Simulation summary

formula  space group  system  method  remark  result
pristine hexagonal La2O3(0001)  -  Hf atom (bonded to 3 N and 5 C, and to O of the surface) of intact adsorbed HfCp(NMe2)3, surface concentration Γ = 0.83 nm⁻²  r2SCAN+rVV10  -  shortest Hf–N bond length 2.17 Å; distance from Hf to its farthest bonded N neighbor 2.18 Å; shortest Hf–C bond length 2.63 Å; distance from Hf to its farthest bonded C neighbor 2.67 Å; Hf–O(surf) bond length 2.06 Å; vertical position with respect to the top non-H surface atom prior to adsorption 2.5 Å
orthorhombic Ag3Sn  Pmmn  decohesion between adjacent (001) planes, D0_a, b < c < a, cleavage between layers d = 1.75 Å apart, Ag and Sn both in the outermost layer of each face  r²SCAN  not checked against measurements  relaxed work of separation W_sep in the 1×1 surface cell (both surfaces combined) 1.389 J m⁻²; unrelaxed work of separation (both surfaces combined) 1.432 J m⁻²; maximum traction under rigid separation 8.86 GPa; critical opening δ_c at peak cohesive stress 0.6 Å; unrelaxed work of separation per bond broken 0.22 eV
α-Al2O3  R-3c  La on Al's site next to Y on Al's site, charge +1, spin 1/2, about C1 symmetry, nucleus: O with 2 Al at 1.88 to 1.95 Å, 1 O at 2.12 Å, 1 La at 2.20 Å and 1 Y at 2.26 Å, 2.12 Å from the atom with the most spin  HSE06  -  smallest-magnitude principal value of the ¹⁷O hyperfine tensor -4.53 MHz; intermediate-magnitude principal value of the ¹⁷O hyperfine tensor -5.31 MHz; largest-magnitude principal value of the ¹⁷O hyperfine tensor -215 MHz; core-polarisation term of the isotropic ¹⁷O HFCC 59.1 MHz
Fe_3 cluster on a 1T-PtSe2 monolayer  -  adsorbed without reacting with the surface  PBEsol  the same calculation in r2SCAN+rVV10 missed its lab check; rests on an intact structure that is metastable against reacting with the surface  energy difference between heaped or upright and flat-lying structures (former minus latter) 0.49 eV
hydroxylated α-cristobalite SiO2(101) (single silanols, 4.9 OH/nm²)  -  reaction Ga-O-H* + SiH(NMe2)3 → Ga-O-SiH(NMe2)2* + HNMe2 (next cycle's ligand exchange; following O-H* + GaMe3 → O-GaMe2* + CH4 and then O-GaMe2* + H2O → O-GaMe(OH)* + CH4 and then O-GaMe(OH)* + H2O → O-Ga(OH)2* + CH4; the grafted Ga is bonded to one O and one OH of the surface), A_cell = 1.63 nm²  r2SCAN+rVV10  this method missed its lab check on barriers; a barrierless path may exist; a higher saddle may lie on the way; a lower path may exist; the starting surface has a lower form  reaction barrier with respect to the adsorbed initial state 0.86 eV; E_TS relative to the separated reactants -0.44 eV
solid Zr(C6H6NO)2(OiPr)2 (C6H6NO has SMILES Cc1cccc([O-])n1)  -  molecular solid, P21/c, 8 f.u. per primitive cell, assumed isostructural with the titanium analogue  rev-vdW-DF2  -  ⟨Zr–O⟩ 2.046 Å; ⟨Zr–N⟩ 2.367 Å; shortest intermolecular d(O···H) 2.17 Å; shortest intermolecular d(C···H) 2.69 Å; shortest intermolecular carbon–carbon contact distance 3.26 Å; shortest intermolecular d(Zr···C) 4.18 Å
gaseous Ni(NH2)2  -  -  PBE0-D3(BJ)//ωB97X-D3(BJ)  the singlet is spin-contaminated, so the true gap may be twice this  singlet–triplet gap (E_S − E_T) 29.8 kJ/mol
the reaction SiHCl3* → SiHCl2* + Cl* on Si-terminated tetragonal MoSi2(112) precovered with 12.1 O per nm²  -  1.24 nm² cell  harmonic transition-state theory on RPBE//rev-vdW-DF2  the layer has a lower arrangement that the search missed; the surface itself rearranges; may include a further rebuilding of the surface; the barrier may be too low, as DFT didn't follow the whole path  log10 of the reactive sticking probability at 300 °C, assuming no blocking by the layer -19.4
amorphous InGaZnO_x (In/Ga/Zn molar ratio 2/1/1)  -  O atom (bonded to 1 In and 2 Ga; to 2 In and 2 Ga without the defect; 2.92 Å from the defect) at an O vacancy (charge +2; the missing O was bonded to 2 Ga and 1 Zn; nearest metals Ga at 1.8 Å, Zn at 1.9 Å, Ga at 2.7 Å, Ga at 2.7 Å and Ga at 3.4 Å)  r²SCAN  such values missed their lab check; a learned potential made the glass  ¹⁷O quadrupole coupling constant (C_Q) -3.13 MHz; EFG asymmetry parameter η 0.87
OH-terminated amorphous InGaZnO4 (6.9 OH nm⁻²)  -  N atom (in C11H24N3Zr; bonded to H, 2 C and Zr; donating an H bond to O) of reacted ZrCp(NMe2)3 (turned into C11H24N3Zr (with H from the slab, on Ga and O)), surface concentration Γ = 0.86 nm⁻²  PBEsol ΔSCF on r2SCAN+rVV10 geometries  not checked against measurements; one small patch, and a learned potential made the glass; the surface is metastable, as it has a lower form; other products may be lower  N 1s core-level binding-energy shift relative to N bonded to 2 C and Zr in gaseous ZrCp(NMe2)3, averaged over 3 such atoms 1.63 eV
inward diffusion of F at the Si/Ti-terminated C54-TiSi2(131) surface  -  axes a < b < c, the most weakly bound atom of an adsorbed layer of 5.4 F atoms/nm² (4 per cell), with the others left on the surface, from its most stable site up to 2.15 Å deep to that 2.15 to 4.3 Å deep  BEEF-vdW on rescaled rev-vdW-DF2 geometries  not checked against measurements; the saddle leads to a state with a displaced host atom; not the effective barrier, as the route passes a lower minimum that would trap the atom  energy of the saddle point relative to the starting site, without zero-point energy 1.92 eV
amorphous oxide of Ga and Zn in the atomic ratio 5:1  -  O atom (bonded to 2 Ga and 1 Zn at 1.83 to 2.05 Å) (the lower in coupling of 2 such), quenched structure 4, no defects  LAK on r2SCAN geometries  such values missed their lab check; a learned potential made the glass  ¹⁷O quadrupole coupling constant (C_Q) 4.48 MHz
initially clean Ru(0001) with 4.0 Cl atoms added per nm²  -  recoil ejection of RuCl from the surface, kick along the outward normal to the group fragment of 1 Ru and 1 Cl as a whole with ligands that it shared with its neighbours, which has 9 Ru-Ru and 2 Cl-Ru bonds to the surface and whose Ru lies 1.95 Å below the highest atom, 0.76 nm² cell at 0 K, one trajectory after a recoil of 9.425 eV  r2SCAN molecular dynamics  -  ΔE_pot at 15.32 fs 1.28 eV; ΔE_pot at 31.47 fs 2.69 eV; ΔE_pot at 48.91 fs 3.87 eV; ΔE_pot at 69.03 fs 5.25 eV; ΔE_pot at 88.5 fs 6.11 eV; ΔE_pot at 119.14 fs 7.30 eV
reaction IrCp(CO)2* → Ir(cyclo[CCHCHCHCH])(CO)2* + H* on Ir(111) precovered with 1.9 (Cp) per nm²  -  slab cell with a surface area of 1.61 nm²  harmonic transition-state theory on RPBE//rev-vdW-DF2  the layer has a lower arrangement that the search missed; may be too fast, as any rise to the separated fragments isn't counted  log10 of the reactive sticking probability at 300 °C, assuming no blocking by the layer -8.1
reaction 27 HfSi(s) + Hf(CH3O)(MeCp)2(CH3)(g) → 27/2 HfSi2(s) + 1/2 HfO2(s) + 14 HfC(s) + 10 H2(g)  -  -  RPBE//rev-vdW-DF2  this method missed its lab check, putting depositions too far uphill  electronic energy of reaction -2.41 eV; Gibbs reaction energy at 200 °C, all gases at 1 bar each -9.72 eV; Gibbs reaction energy at 300 °C, all gases at 1 bar each -10.68 eV; Gibbs reaction energy at 400 °C, all gases at 1 bar each -11.70 eV
cubic Y2O3  Ia-3  Si on Y's site next to interstitial H, charge +2, on the Y site with 6 O at 2.25 to 2.33 Å, atom: Si with 4 O at 1.68 to 1.69 Å, part of the defect  PBEsol ΔSCF on r2SCAN geometries  such values missed their lab check; the frozen core may make Si's shifts 10 to 20% too large  ΔE_B(Si 2p) relative to Si_Y (q = +1) 0.24 eV